r2SCAN+rVV10 run on I4/mcm Ta2Si(101) on P4/nmm LiOH(001) (remark: this method failed a lab check: work of separation) finished: work of separation W_sep = 0.64 J m-2
r2SCAN+rVV10 run on P-31m Ta2N(0001) on Pm-3m YbIn(111) finished: work of separation W_sep = 2.95 J m-2, minimum distance across the interface d_min = 2.97 Å, contact potential difference = 0.63 eV
r2SCAN+rVV10 run on I4/m Ba2CaWO6(001) on Pm-3m ScF3(100) finished: work of separation W_sep = 1.70 J m-2, minimum distance across the interface d_min = 1.96 Å, interface dipole (ID) = -4.22 eV
r2SCAN+rVV10 run on MgF₂(101) with a SrGa₄O₇(100) overlayer finished: work of separation W_sep = 1.48 J m-2, minimum distance across the interface d_min = 1.89 Å, interface dipole (ID) = 0.61 eV